Simulation summary

| Formula | Symmetry | Functional | Result | experiment |
|---|---|---|---|---|
| CaWO4 | I41/a | HSE06 | computed least direct gap 5.83 eV; computed band gap with spin-orbit coupling 5.79 eV; density 6.05 g/cm³; energy above competing phases -115 meV/atom | density = 6.11 g/cm³ (scheelite, specific gravity of mineral) |
| VW2B6 | R-3m, #166 | r2SCAN+rVV10 | density 10.33 g/cm³; energy above competing phases 13 meV/atom; cohesive energy 7.11 eV/atom; states at Fermi level 0.32 per eV per atom | - |